First-principles data

TiGaSb (space group Fdd2, No. 43), (100)-oriented surface, 3.9 Å thick film by PET-OMat-S (machine-learned potential) → surface formation energy 0.97 J m-2
FeB-type YNi (space group Pnma), (010) surface, 8.1 Å film by PET-OMAD-S (machine-learned potential) → surface formation energy 1.31 J m-2
HfTiSi2 (space group P21/m, No. 11), (010)-oriented surface, 7.4 Å thick film by r²SCAN → surface formation energy 1.95 J m-2
InGaPSb (space group R3m, No. 160), (11-20)-oriented surface, 6.4 Å thick film by GGA-PBE → surface formation energy 0.33 J m-2
CrB-type TaB, (001)-oriented surface, 9.4 Å thick film by r²SCAN (remark: doubtful: it includes the strain energy of another functional's geometry) → surface formation energy 3.56 J m-2
beta-Ga2O3 (space group C2/m), (100) surface, 17.9 Å film by PW91 (remark: doubtful: it includes the strain energy of another functional's geometry) → surface formation energy 0.45 J m-2
KH (space group Fm-3m), (110) surface, 15.9 Å film by vdW-DF-C09 → surface formation energy 0.44 J m-2
Hf3C2N (space group I4/mmm, No. 139), (001)-oriented surface, 6.9 Å thick film by r²SCAN (remark: doubtful: it includes the strain energy of another functional's geometry) → surface formation energy 2.04 J m-2
Fe3Co2Ni (space group P4/mmm, No. 123), (110)-oriented surface, 6.1 Å thick film by PET-OMat-S (machine-learned potential) → surface formation energy 2.12 J m-2
fcc Cu, (111)-oriented surface, 16.8 Å thick film by MACE-MPA-0 (machine-learned potential) → surface formation energy 1.23 J m-2; vs measured: Cu (Fm-3m): mean surface energy 1.65 J/m²
Ge5SSe2Te2 (space group Cm, No. 8), (010)-oriented surface, 4.0 Å thick film by revTPSS (remark: doubtful: it includes the strain energy of another functional's geometry) → surface formation energy 0.18 J m-2
InCu3O2 (space group P2, No. 3), (100)-oriented surface, 9.1 Å thick film by MACE-MPA-0 (machine-learned potential) → surface formation energy 0.42 J m-2